full-Heusler TiNi2Sn(110) surface, 6.4 Å thick layer
functional: r2SCAN+rVV10
electronic density of states near the Fermi level (within about 0.2 eV): 0.905 states/eV per atom

CoCu2Al4(100) surface (C2/m, no. 12), 12.5 Å thick layer
functional: BEEF-vdW
remark: doubtful: it includes the strain energy of another functional's geometry
surface energy σ: 1.07 J m⁻²

CaPt3P (C2/m, no. 12), neutral vacant Pt site (12-fold site), calculated in a cell of 30 atoms
functional: r2SCAN+SOC
electronic density of states near the Fermi level (within about 0.4 eV): 0.354 states/eV per atom

HfTi4W (Cmmm, no. 65)
functional: WC
electronic density of states near the Fermi level (within about 0.4 eV): 1.456 states/eV per atom
ΔH_mix relative to Ti5W (Cmmm) and Hf5W (Cmmm): 8.394 meV per atom

AgSbS2(010) surface (P2/c, no. 13), 11.4 Å thick layer
functional: HSE12
ionization energy: 5.26 eV

Ti2Ir6B (P4/mmm, no. 123), neutral vacant B site, calculated in a cell of 36 atoms
functional: GAM
electronic density of states near the Fermi level (within about 0.4 eV): 0.414 states/eV per atom

Cu2CoCrO4 (C2/m), F substituting for O (next to 3 Co and 1 Cu), 1 in 16
functional: r²SCAN
net μ_spin per cell: 9 Bohr magnetons
largest single-site spin moment (m_max): 2.658 Bohr magnetons

CaH4SeO6 (C2/c, no. 15), S replacing O (next to 2 H and 1 Se), 1 of 12 replaced
functional: TASK
median energy of optical transitions: 11.51 eV

PtSSe (P-3m1, no. 164), freestanding sheet, layer count 1
functional: HSE06+D3(BJ)
theoretical E_g: 2.28 eV

InGa4P4As(11-20) surface (R3m, no. 160), 3.9 Å thick layer
functional: HSE
surface energy σ: 0.57 J m⁻²

ZnTiSiO5 (Cc, no. 9), Bi replacing Si, 1 of 4 replaced
functional: vdW-DF-cx
net μ_spin per cell: 1 Bohr magnetons
largest single-site spin moment (m_max): 0.195 Bohr magnetons

Ba2HgPSb (P21/m), (010) surface, 11.7 Å film
functional: HISS+SOC
conduction band minimum below the vacuum level: 2.90 eV

Sr2MgS3 (P-3m1, no. 164)
functional: HSE
ΔH_f: -2.02 eV/atom

Sc3Hf3MnTeSe (P-6, no. 174)
functional: GGA-PBEsol
ΔH_mix relative to Sc3Hf3MnTe2 (P-62m) and Sc3Hf3MnSe2 (P-62m): 4.719 meV per atom

Pu3Ga (Pm-3m), (111) surface, 7.7 Å film
functional: LDA
remark: not the ground state
vacuum work function: 3.59 eV

β-MoGe2, Cd replacing Ge, 10% Cd doping
functional: r²SCAN
electronic density of states near the Fermi level (within about 0.4 eV): 0.382 states/eV per atom